Cu<sub>2</sub>HgSiSeTe<sub>3</sub>(010) surface (Cm, No. 8), 8.5 Å slab / HSEsol (remark: doubtful: it includes the strain energy of another functional's geometry) / surface energy: 0.45 J m⁻²
PdNi<sub>5</sub>(11-20) surface (P-6m2, No. 187), 5.1 Å slab / HSE06 (remark: doubtful: it includes the strain energy of another functional's geometry) / surface energy: 1.44 J m⁻²
NbWPd<sub>2</sub>Si<sub>2</sub>(010) surface (P2<sub>1</sub>/m, No. 11), 3.7 Å slab / HSE06 (remark: doubtful: it includes the strain energy of another functional's geometry) / surface energy: 2.13 J m⁻²
Pb2SeTe (I41/amd), (101) surface, 11.2 Å film / LAK / surface energy: 0.21 J m⁻²
InAl<sub>2</sub>As<sub>2</sub>Sb(100) surface (I-4m2, No. 119), 6.3 Å slab / LDA (remark: doubtful: it includes the strain energy of another functional's geometry) / surface energy: 0.78 J m⁻²
RbKAuAs(110) surface (Ama2, No. 40), 7.3 Å slab / r²SCAN (remark: doubtful: it includes the strain energy of another functional's geometry) / surface energy: 0.50 J m⁻²
U<sub>2</sub>SbN<sub>2</sub>(11-20) surface (P-3m1, No. 164), 3.8 Å slab / PBEsol / surface energy: 1.35 J m⁻²
In<sub>3</sub>SbTe<sub>2</sub>(10-10) surface (P-3m1, No. 164), 11.2 Å slab / PET-OMat-S (machine-learned potential) / surface energy: 0.31 J m⁻²
Ba2Ag2Sn (C2/c), (010) surface, 6.3 Å film / PBEsol / surface energy: 0.67 J m⁻²
Np<sub>2</sub>Se<sub>5</sub>(001) surface (P4<sub>2</sub>/nmc, No. 137), 10.3 Å slab / MACE-MPA-0 (machine-learned potential) / surface energy: 0.40 J m⁻²
Tl<sub>2</sub>ZnSiTe<sub>4</sub>(100) surface (I-42m, No. 121), 12.5 Å slab / HSE06 / surface energy: 0.13 J m⁻²
Ag3Cu7 (P4/mmm), (110) surface, 6.0 Å film / PBEsol / surface energy: 1.49 J m⁻²
PtCu<sub>2</sub>(10-10) surface (P-3m1, No. 164), 11.6 Å slab / HSE12s (remark: doubtful: it includes the strain energy of another functional's geometry) / surface energy: 1.77 J m⁻²
InAuCuBi (P3m1), (11-20) surface, 8.7 Å film / MS-PBEl (remark: doubtful: it includes the strain energy of another functional's geometry) / surface energy: 0.69 J m⁻²
Nb4GaSb2 (I4/mcm), (101) surface, 11.2 Å film / GAM (remark: doubtful: it includes the strain energy of another functional's geometry) / surface energy: 1.93 J m⁻²
tetragonal YNbO4 (I41/a), (101) surface, 14.0 Å film / HSE06 / surface energy: 1.09 J m⁻²
Ta<sub>2</sub>NbAsP<sub>2</sub>(010) surface (Amm2, No. 38), 14.9 Å slab / r²SCAN / surface energy: 2.67 J m⁻²
CsAu<sub>2</sub>P(010) surface (Cmcm, No. 63), 14.4 Å slab / PBEsol / surface energy: 0.16 J m⁻²
Sc<sub>5</sub>AuCu<sub>4</sub>(101) surface (P4/mmm, No. 123), 12.7 Å slab / LDA (remark: doubtful: it includes the strain energy of another functional's geometry) / surface energy: 1.77 J m⁻²
ScZrN<sub>2</sub>(10-10) surface (R-3m, No. 166), 9.2 Å slab / HSE06 (remark: doubtful: it includes the strain energy of another functional's geometry) / surface energy: 2.97 J m⁻²
Rb<sub>2</sub>GeClBr<sub>3</sub>(100) surface (Immm, No. 71), 10.3 Å slab / PBEsol / surface energy: 0.15 J m⁻²
NaCuZrTe<sub>3</sub>(001) surface (Pnma, No. 62), 5.4 Å slab / PET-MAD-S 1.6 (machine-learned potential) / surface energy: 0.23 J m⁻²
Ni2Si (Pmmn), (010) surface, 3.8 Å film / PBEsol / surface energy: 2.26 J m⁻²
Ti5TaN6 (C2/m), (010) surface, 4.5 Å film / r²SCAN / surface energy: 2.90 J m⁻²
Ta3O7F (Cmmm), (010) surface, 5.3 Å film / HSE06 / surface energy: 1.44 J m⁻²
Ag<sub>2</sub>GaS<sub>3</sub>(010) surface (Cc, No. 9), 6.0 Å slab / HSE06 (remark: doubtful: it includes the strain energy of another functional's geometry) / surface energy: 0.47 J m⁻²
BaIrRhB<sub>2</sub>(100) surface (I-4m2, No. 119), 7.8 Å slab / LDA (remark: doubtful: it includes the strain energy of another functional's geometry) / surface energy: 1.75 J m⁻²
Mo2C (Pnnm), (010) surface, 10.4 Å film / HISS+SOC (remark: doubtful: it includes the strain energy of another functional's geometry) / surface energy: 3.36 J m⁻²
HfIrAl<sub>2</sub>(010) surface (Cmcm, No. 63), 9.6 Å slab / rev-vdW-DF2 (remark: doubtful: it includes the strain energy of another functional's geometry) / surface energy: 2.12 J m⁻²
ZnInF<sub>6</sub>(11-20) surface (R-3, No. 148), 13.2 Å slab / r²SCAN / surface energy: 0.60 J m⁻²
CdZn2Te3 (Imm2), (010) surface, 19.7 Å film / r2SCAN+D4 / surface energy: 0.40 J m⁻²
NiHfAs<sub>2</sub>(100) surface (P4/nmm, No. 129), 7.6 Å slab / HSE06 (remark: doubtful: it includes the strain energy of another functional's geometry) / surface energy: 1.45 J m⁻²